DFT results

Mn$_{3}$N (#182) | r²SCAN+rVV10 | calculated density: 6.40 g/cm^3 | formation energy with respect to competing phases: 42 meV atom⁻¹ | atomization energy per atom: 4.17 eV per atom | Fermi-level density of states: 0.46 per eV per atom
Y$_{16}$W$_{7}$ReO$_{48}$ (#1) | r2SCAN | calculated density: 6.50 g/cm^3 | formation energy with respect to competing phases: 17 meV atom⁻¹ | atomization energy per atom: 6.95 eV per atom
L12 TmIn$_{3}$ | r2SCAN | calculated density: 8.90 g/cm^3 | formation energy with respect to competing phases: -81 meV atom⁻¹ | Fermi-level density of states: 0.48 per eV per atom
Mg$_{2}$ZnS$_{3}$ (#43) | r2SCAN | calculated density: 2.69 g/cm^3 | formation energy with respect to competing phases: 31 meV atom⁻¹ | atomization energy per atom: 3.71 eV per atom